Calculated properties

DD-PBE0 on HSE06 geometries run on zinc-blende BN, boron vacancy (V_{B}), charge -2, spin 1/2, about C3v symmetry, nucleus: B with 4 N at 1.52 to 1.59 Å, 1.52 Å from the atom with the most spin, mean of 3 alike finished: isotropic ¹¹B hyperfine coupling a = -18.7 MHz, axial ¹¹B hyperfine coupling b (A∥ = a + 2b) = 2.93 MHz, quadrupole coupling eQVzz/h of ¹¹B = 0.53 MHz, net spin on the atom (in its Voronoi cell) = -0.006 electrons